{"compound": "orthorhombic TiNb5Mn6", "space_group": "Immm", "method": "DFT (r2SCAN)", "optical absorption per unit volume of a small spherical particle in water between 400 and 700 nm [μm²/μm³]": 6.8, "optical absorption per unit volume of a small spherical particle in water between 700 and 1350 nm [μm²/μm³]": 2.3}
{"compound": "hexagonal NaPd6Si4", "space_group": "P-6m2", "method": "DFT (r2SCAN)", "optical absorption per unit volume of a small spherical particle in water between 400 and 700 nm [μm²/μm³]": 17, "optical absorption per unit volume of a small spherical particle in water between 700 and 1350 nm [μm²/μm³]": 5.2}
{"compound": "tetragonal La2Pd4ZnP3", "space_group": "P-4m2", "method": "DFT (r2SCAN)", "optical absorption per unit volume of a small spherical particle in water between 400 and 700 nm [μm²/μm³]": 18, "optical absorption per unit volume of a small spherical particle in water between 700 and 1350 nm [μm²/μm³]": 8.4}
{"compound": "tetragonal Y2MgAg5", "space_group": "I4/mmm", "method": "DFT (r2SCAN)", "optical absorption per unit volume of a small spherical particle in water between 400 and 700 nm [μm²/μm³]": 24, "optical absorption per unit volume of a small spherical particle in water between 700 and 1350 nm [μm²/μm³]": 6.0}
{"compound": "Ag3Ga5", "space_group": "Pmm2", "method": "DFT (r2SCAN)", "optical absorption per unit volume of a small spherical particle in water between 400 and 700 nm [μm²/μm³]": 4.9, "optical absorption per unit volume of a small spherical particle in water between 700 and 1350 nm [μm²/μm³]": 1.2}
{"compound": "hexagonal Mg3RuAg2In3", "space_group": "P-62m", "method": "DFT (r2SCAN)", "optical absorption per unit volume of a small spherical particle in water between 400 and 700 nm [μm²/μm³]": 13, "optical absorption per unit volume of a small spherical particle in water between 700 and 1350 nm [μm²/μm³]": 4.5}
{"compound": "hexagonal Ta4C2SbAs", "space_group": "P-6m2", "method": "DFT (r2SCAN)", "optical absorption per unit volume of a small spherical particle in water between 400 and 700 nm [μm²/μm³]": 14, "optical absorption per unit volume of a small spherical particle in water between 700 and 1350 nm [μm²/μm³]": 4.4}
{"compound": "rhombohedral BiAs3", "space_group": "R-3m", "method": "r²SCAN+rVV10", "optical absorption per unit volume of a small spherical particle in water between 400 and 700 nm [μm²/μm³]": 11, "optical absorption per unit volume of a small spherical particle in water between 700 and 1350 nm [μm²/μm³]": 4.5}
{"compound": "Sc3OsC4", "space_group": "Immm", "method": "DFT (r2SCAN)", "optical absorption per unit volume of a small spherical particle in water between 400 and 700 nm [μm²/μm³]": 12, "optical absorption per unit volume of a small spherical particle in water between 700 and 1350 nm [μm²/μm³]": 4.5}
{"compound": "orthorhombic Sr3Mg4Ga4", "space_group": "Immm", "method": "DFT (r2SCAN)", "optical absorption per unit volume of a small spherical particle in water between 400 and 700 nm [μm²/μm³]": 22, "optical absorption per unit volume of a small spherical particle in water between 700 and 1350 nm [μm²/μm³]": 6.5}
{"compound": "hexagonal ScV6Sn6", "space_group": "P6/mmm", "method": "DFT (r2SCAN)", "optical absorption per unit volume of a small spherical particle in water between 400 and 700 nm [μm²/μm³]": 15, "optical absorption per unit volume of a small spherical particle in water between 700 and 1350 nm [μm²/μm³]": 5.5}
{"compound": "tetragonal Y2FeCuC", "space_group": "P4/mmm", "method": "DFT (r2SCAN)", "optical absorption per unit volume of a small spherical particle in water between 400 and 700 nm [μm²/μm³]": 17, "optical absorption per unit volume of a small spherical particle in water between 700 and 1350 nm [μm²/μm³]": 8.8}
{"compound": "trigonal CaAg8Bi3", "space_group": "P3m1", "method": "DFT (r2SCAN)", "optical absorption per unit volume of a small spherical particle in water between 400 and 700 nm [μm²/μm³]": 14, "optical absorption per unit volume of a small spherical particle in water between 700 and 1350 nm [μm²/μm³]": 4.4}
{"compound": "tetragonal ScZrFeRh", "space_group": "P4mm", "method": "DFT (r2SCAN)", "optical absorption per unit volume of a small spherical particle in water between 400 and 700 nm [μm²/μm³]": 13, "optical absorption per unit volume of a small spherical particle in water between 700 and 1350 nm [μm²/μm³]": 4.9}
{"compound": "rhombohedral Mg2Co3Cu", "space_group": "R-3m", "method": "DFT (r2SCAN)", "optical absorption per unit volume of a small spherical particle in water between 400 and 700 nm [μm²/μm³]": 20, "optical absorption per unit volume of a small spherical particle in water between 700 and 1350 nm [μm²/μm³]": 4.8}
{"compound": "orthorhombic La3SnN2", "space_group": "Pmmn", "method": "r²SCAN+rVV10", "optical absorption per unit volume of a small spherical particle in water between 400 and 700 nm [μm²/μm³]": 13, "optical absorption per unit volume of a small spherical particle in water between 700 and 1350 nm [μm²/μm³]": 6.0}